| formula | symmetry | system | functional | remark | result |
|---|---|---|---|---|---|
| CsCdCl2Br | P4/mmm | - | DFT-PBEsol | - | V/N 29.7 Å³/atom |
| Ca1 F6 Pd1 | No. 225 | - | DFT (LDA) | doubtful | m_e* 1.57 m_e |
| Al2 O6 Sn1 Zn1 | No. 164 | - | rVV10 | - | enthalpy of formation -2.26 eV/atom |
| Ag1 As2 Co1 Pd2 | No. 115 | using the RhCoPd₂As₂ cell parameters | r²SCAN+rVV10 | - | D(E) averaged from about 0.2 eV below to about 0.2 eV above E_F 0.433 states/eV per atom; spin polarisation of the electronic states near the Fermi level 24.25 %; maximum atom-resolved spin moment 1.435 μ_B |
| NaAlTe2 | R-3m | - | DFT-PBEsol | - | enthalpy of formation -0.61 eV/atom |
| As3 Sb1 Se2 Y6 | No. 5 | - | DFT-HSE06 | - | D(E) averaged from about 0.4 eV below to about 0.4 eV above E_F 0.251 states/eV per atom |
| Cu3 Sc2 Zr1 | No. 123 | - | DFT-HSE06 | - | D(E) averaged from about 0.2 eV below to about 0.2 eV above E_F 0.612 states/eV per atom |
| In1 Si1 Te3 | No. 162 | ε_[1-100] = -1.6%, uniaxial | rVV10 | - | V/N 32.0 Å³/atom |
| Hf3TaNb2Au2 | I4mm | - | DFT-PBEsol | - | enthalpy of formation -0.24 eV/atom |
| Mg1 Pd2 Zr1 | No. 225 | - | DFT-HSE06 | - | D(E) averaged from about 0.2 eV below to about 0.2 eV above E_F 0.525 states/eV per atom |
| Al6 Ti2 Y1 | No. 191 | using the YSc₂Al₆ cell parameters | DFT-HSE06 | - | calculated bandgap energy 0.00 eV |
| B3 In1 Sb4 | No. 160 | P = 10 GPa | r²SCAN+SOC | - | V/N 19.2 Å³/atom |